{"compound": "Pt₃InSn₅", "space_group": "Imm2", "method": "BEEF-vdW", "magnetic moment [μB/atom]": 0.0}
{"compound": "defect pyrochlore Pb₄Ru₄O₁₃", "method": "r²SCAN+rVV10", "magnetic moment [μB/atom]": 0.0}
{"compound": "BeTe", "space_group": "P42/mnm", "method": "r²SCAN+rVV10", "magnetic moment [μB/atom]": 0.0}
{"compound": "Zr₄NbHgCdTlB₈", "space_group": "P3m1", "method": "PBEsol", "magnetic moment [μB/atom]": 0.0}
{"compound": "CdS (cadmium sulphide)", "space_group": "P6₃/mmc", "method": "r2SCAN", "magnetic moment [μB/atom]": 0.0}
{"compound": "Ti₂VSn₂C₂", "space_group": "P-3m1", "method": "r2SCAN", "magnetic moment [μB/atom]": 0.0}
{"compound": "PbYIn9Hf(BO3)12", "space_group": "P3", "method": "r2SCAN", "magnetic moment [μB/atom]": 0.0}
{"compound": "shandite Co₃InSnS₂", "method": "r2SCAN", "magnetic moment [μB/atom]": 0.0}
{"compound": "NaBiCd₄O₄(BO₃)₂", "space_group": "Pnma", "method": "r2SCAN", "magnetic moment [μB/atom]": 0.0}
{"compound": "Al₂Te₃ (aluminum telluride)", "space_group": "P-3m1", "method": "r²SCAN+rVV10", "magnetic moment [μB/atom]": 0.0}
{"compound": "Ca₂₄IrSb₇(BO₃)₈", "space_group": "P-3m1", "method": "r²SCANh", "magnetic moment [μB/atom]": 0.0}
{"compound": "Li₁₁Ga₄C₂₄", "space_group": "P-3m1", "method": "r²SCAN+rVV10", "magnetic moment [μB/atom]": 0.0}
{"compound": "Th2SnO5", "space_group": "P4/nmm", "method": "HSE06", "magnetic moment [μB/atom]": 0.0}
{"compound": "stibioclaudetite (SbAsO3)", "space_group": "P21/c", "method": "r²SCAN+D4", "magnetic moment [μB/atom]": 0.0}
{"compound": "Lu₂O₂Te", "space_group": "I4/mmm", "method": "r2SCAN", "magnetic moment [μB/atom]": 0.0}
{"compound": "Heusler Ru₂HfSn", "space_group": "Fm-3m", "method": "r2SCAN", "magnetic moment [μB/atom]": 0.0}
{"compound": "Na₂MoO₂F₄·H₂O", "space_group": "P2₁2₁2₁", "method": "r²SCAN+rVV10", "magnetic moment [μB/atom]": 0.0}
{"compound": "NaGdAg₆V₈O₈F₃₂", "space_group": "P1", "method": "r2SCAN", "remark": "the magnetic order is undecided", "magnetic moment [μB/atom]": 0.2}
{"compound": "Ba₃PtZrSe₂S₄", "space_group": "Cc", "method": "HSEsol", "magnetic moment [μB/atom]": 0.0}
{"compound": "Mg₇Cd₃O₁₀", "space_group": "P4/mmm", "method": "r2SCAN", "magnetic moment [μB/atom]": 0.0}
{"compound": "In₂Ti₃Cl₈", "space_group": "R3m", "method": "r²SCAN+rVV10", "magnetic moment [μB/atom]": 0.0}
{"compound": "MgRh₂Bi", "space_group": "P4/nmm", "method": "PBEsol", "magnetic moment [μB/atom]": 0.0}
{"compound": "La₄CoNi₁₆Ru₃", "space_group": "P-6", "method": "r2SCAN", "remark": "the magnetic order is undecided", "magnetic moment [μB/atom]": 0.5}
{"compound": "KCu₄TeS₂", "space_group": "P4/mmm", "method": "r2SCAN", "magnetic moment [μB/atom]": 0.0}